Relaxed structures from a DFT study of Be on Ga's site next to a vacancy of As in InGaAs2 (P-4m2); In and Ga in alternate (001) planes (the real alloy is mostly random)

They can include metastable forms, forms that only their symmetry keeps from distorting, and reference structures, such as a clean host or a free molecule. Many lattices were held, and may come from another functional. Learned potentials proposed many of the starting structures, and made any amorphous part.

A supercell with the defect (107 As, 1 Be, 53 Ga and 54 In atoms), relaxed in r2SCAN:
215
Lattice="12.459 -12.459 0 12.459 12.459 0 0 0 17.7673" pbc="T T T"
In 12.45 -4.138 0.007
In 16.621 -4.138 0.007
In 4.155 -0.013 0.003
In 12.456 12.446 0.003
As 12.458 -10.385 1.599
As 8.321 -6.234 1.608
As 12.459 -6.23 1.598
As 16.612 -6.23 1.598
As 4.157 -2.09 1.611
As 8.299 -2.073 1.597
As 12.451 -2.058 1.611
As 16.62 -2.058 1.611
As 20.772 -2.072 1.598
As 4.154 2.074 1.599
As 8.293 2.08 1.607
As 12.452 2.085 1.611
As 16.619 2.085 1.611
As 20.778 2.08 1.607
As 8.291 6.225 1.608
As 12.452 6.227 1.61
As 16.619 6.228 1.61
As 12.455 10.369 1.611
Ga 14.535 -6.226 2.942
Ga 2.076 2.047 2.944
Ga 10.393 -10.386 2.968
Ga 6.242 -6.236 2.962
Ga 10.398 -6.246 2.969
Ga 6.231 -2.087 2.97
Ga 10.373 -2.062 2.962
Ga 14.535 -2.059 2.955
Ga 18.698 -2.062 2.962
Ga 6.219 2.073 2.968
Ga 10.37 2.079 2.962
Ga 14.535 2.081 2.959
Ga 18.701 2.079 2.962
Ga 6.214 6.213 2.969
Ga 10.37 6.223 2.962
Ga 14.535 6.223 2.96
Ga 10.381 10.372 2.97
Ga 14.535 10.366 2.962
As 10.411 -8.316 4.343
As 14.535 -8.316 4.277
As 6.243 -4.166 4.326
As 10.37 -4.154 4.31
As 18.7 -4.154 4.31
As 14.536 -4.147 4.299
As 2.077 -0.017 4.314
As 6.22 -0.004 4.322
As 10.363 0.01 4.327
As 14.535 0.011 4.323
As 18.708 0.01 4.327
As 22.852 -0.004 4.322
As 6.201 4.143 4.343
As 10.365 4.151 4.324
As 14.535 4.151 4.322
As 18.706 4.151 4.324
As 10.369 8.293 4.326
As 14.535 8.292 4.322
In 12.465 -12.449 5.938
In 12.514 -8.386 5.931
In 8.324 -8.313 5.937
In 8.315 -4.163 5.947
In 12.456 -4.124 5.895
In 16.615 -4.124 5.895
In 4.147 0.01 5.937
In 8.285 0.017 5.943
In 12.449 0.024 5.922
In 16.622 0.024 5.922
In 20.786 0.017 5.943
In 4.098 4.073 5.931
In 8.288 4.146 5.937
In 12.449 4.156 5.922
In 16.622 4.156 5.922
In 8.297 8.296 5.947
In 12.453 8.294 5.926
In 16.618 8.293 5.925
As 12.455 -6.245 7.502
As 16.617 -6.245 7.502
As 4.149 -2.088 7.525
As 8.303 -2.074 7.535
As 12.456 -2.063 7.526
As 16.615 -2.063 7.526
As 20.768 -2.074 7.535
As 12.438 2.09 7.544
As 16.633 2.09 7.544
As 12.445 6.221 7.542
As 16.626 6.221 7.542
As 12.463 10.371 7.525
As 12.593 -10.405 7.602
As 8.346 -6.243 7.558
As 4.019 2.054 7.601
As 8.241 2.088 7.564
As 20.829 2.088 7.564
As 8.267 6.216 7.558
Ga 14.536 -5.776 8.629
Be 2.076 1.554 8.569
Ga 10.485 -10.383 8.897
Ga 10.416 -6.252 8.938
Ga 18.655 -6.253 8.938
Ga 6.253 -6.243 8.895
Ga 6.219 -2.083 8.882
Ga 10.378 -2.071 8.885
Ga 18.693 -2.071 8.885
Ga 14.535 -1.994 8.869
Ga 6.126 2.076 8.897
Ga 10.342 2.085 8.892
Ga 14.536 2.104 8.882
Ga 18.729 2.085 8.892
Ga 10.359 6.217 8.895
Ga 14.536 6.219 8.886
Ga 10.393 10.376 8.882
Ga 14.536 10.357 8.896
As 6.234 -4.159 10.238
As 10.391 -4.147 10.241
As 18.68 -4.147 10.24
As 2.077 0.013 10.16
As 6.21 -0.008 10.236
As 10.37 0.003 10.239
As 14.535 0.044 10.249
As 18.701 0.003 10.239
As 22.862 -0.008 10.236
As 10.378 8.3 10.238
As 14.535 8.286 10.24
As 10.68 -8.316 10.293
As 14.535 -4.037 10.29
As 5.932 4.143 10.292
As 10.285 4.151 10.263
As 14.535 4.16 10.257
As 18.786 4.151 10.263
In 13.025 -8.296 11.733
In 16.046 -8.296 11.733
In 8.489 -8.307 11.819
In 8.308 -4.151 11.846
In 20.763 -4.151 11.846
In 4.155 -4.147 11.845
In 0.041 0.015 11.816
In 4.113 0.015 11.816
In 8.284 0.002 11.838
In 12.445 0.01 11.846
In 16.626 0.01 11.846
In 20.787 0.002 11.838
In 8.123 4.152 11.819
In 12.412 4.158 11.833
In 16.659 4.158 11.833
In 12.457 8.312 11.845
In 12.43 -4.162 11.886
In 16.641 -4.162 11.886
As 12.506 -10.34 13.396
As 12.496 -6.279 13.421
As 16.575 -6.278 13.421
As 8.334 -6.238 13.437
As 4.144 -2.061 13.438
As 8.303 -2.071 13.45
As 20.768 -2.071 13.45
As 4.106 2.119 13.395
As 8.276 2.086 13.436
As 20.795 2.086 13.436
As 8.278 6.221 13.437
As 12.45 6.23 13.448
As 16.621 6.23 13.448
As 12.469 10.398 13.438
As 12.46 -2.062 13.459
As 16.611 -2.062 13.459
As 12.449 2.088 13.45
As 16.622 2.088 13.45
Ga 10.425 -10.368 14.762
Ga 6.246 -6.239 14.792
Ga 10.413 -6.248 14.78
Ga 14.536 -6.192 14.812
Ga 18.658 -6.248 14.78
Ga 6.219 -2.075 14.794
Ga 10.377 -2.075 14.807
Ga 14.536 -2.069 14.818
Ga 18.694 -2.075 14.807
Ga 2.076 2.036 14.797
Ga 6.187 2.091 14.762
Ga 10.362 2.085 14.793
Ga 14.535 2.084 14.8
Ga 18.709 2.085 14.793
Ga 10.366 6.22 14.792
Ga 14.536 6.221 14.799
Ga 10.393 10.384 14.794
Ga 14.536 10.372 14.803
As 10.402 -8.311 16.148
As 14.535 -8.309 16.135
As 6.238 -4.158 16.148
As 10.394 -4.163 16.144
As 18.677 -4.163 16.144
As 6.208 0.011 16.135
As 22.863 0.012 16.135
As 6.21 4.148 16.148
As 10.374 8.301 16.148
As 14.535 -4.133 16.183
As 2.077 -0.022 16.174
As 10.368 0.009 16.154
As 14.536 0.013 16.162
As 18.704 0.009 16.154
As 10.369 4.153 16.158
As 14.535 4.152 16.161
As 18.702 4.153 16.157
As 14.536 8.295 16.157
In 8.328 -8.306 17.757
In 12.479 -8.309 17.753
In 16.592 -8.31 17.753
In 4.161 -4.161 17.758
In 8.318 -4.159 17.757
In 20.753 -4.158 17.757
In 8.282 0.01 17.753
In 12.448 0.016 17.76
In 16.623 0.016 17.76
In 20.789 0.01 17.753
In 8.284 4.153 17.757
In 12.45 4.156 17.762
In 16.621 4.156 17.762
In 12.452 8.298 17.758
